Simulation summary

TiS2 in P-3m1; LDA (remark: doubtful: it includes the strain energy of another functional's geometry); formation energy from the elements: -1.5 eV atom⁻¹; vs measured: formation enthalpy -400.8 kJ/mol (298.15 K)